Calculated properties

ωB97X-D3(BJ) gives gaseous Si(NMe2)2(NEtMe)⁺ (singlet, cation of: bis(dimethylamido)(ethylmethylamido)silicon) a Hirshfeld charge on Si of 0.62 e, a sum of Hirshfeld atomic charges within each NMe2 ligand of 0.12 e and a sum of Hirshfeld atomic charges over the ethylmethylamido ligand of 0.14 e. ωB97X-D3(BJ) predicts that gaseous Si(OMe)3(StBu)⁻ (doublet, in loosely held pieces, anion of: (tert-butanethiolato)trimethoxysilane) has a Hirshfeld charge on Si of 0.40 e and a Hirshfeld spin on Si of 0.00. ωB97X-D3(BJ) gives gaseous SiMe3(OPh) (name: trimethyl(phenoxy)silane) a Hirshfeld charge on Si of 0.44 e, a sum of Hirshfeld atomic charges within each CH3 ligand of -0.09 e and a Hirshfeld charge on the phenoxo ligand of -0.19 e. ωB97X-D3(BJ) predicts that gaseous SiMe2(NiPr2)⁻ (singlet, anion of: (diisopropylamido)dimethylsilicon) has a Hirshfeld charge on Si of -0.06 e, a sum of Hirshfeld atomic charges within each CH3 ligand of -0.26 e and a Hirshfeld charge on the diisopropylamido ligand of -0.41 e. ωB97X-D3(BJ) predicts that gaseous SiCl(OMe)3⁻ (doublet, anion of: chlorotrimethoxysilane) (remark: the ion is at best metastable) has a Hirshfeld charge on Si of 0.31 e, a Hirshfeld charge on Cl of -0.45 e, a lowest Hirshfeld group charge among the methoxy ligands of -0.31 e, a most positive Hirshfeld partial charge on a single methoxide ligand of -0.28 e, a Hirshfeld spin on Si of 0.60 and a Hirshfeld spin on Cl of 0.20. ωB97X-D3(BJ) predicts that gaseous SiMe3(NCO) (name: (isocyanato)trimethylsilane) has a Hirshfeld charge on Si of 0.46 e, a sum of Hirshfeld atomic charges within each CH3 ligand of -0.07 e and a Hirshfeld charge on the isocyanato ligand of -0.24 e. ωB97X-D3(BJ) predicts that gaseous SiMe(SH) (name: methyl(sulfanyl)silicon) has a Hirshfeld charge on Si of 0.17 e, a methyl ligand Hirshfeld charge q(Me) of -0.10 e and a q$_{Hirshfeld}$(SH) of -0.07 e. ωB97X-D3(BJ) predicts that gaseous SiEt(OMe)2⁻ (singlet, anion of: ethyldimethoxosilicon) has a Hirshfeld charge on Si of -0.04 e, an ethyl group Hirshfeld charge q(Et) of -0.30 e and a net Hirshfeld charge per methoxo group of -0.33 e.